Crystal	Space group	Method	Average volume per atom [Å³ per atom]
C4Cl3CoO4Ge	R3	r²SCAN+D3(BJ)	19.1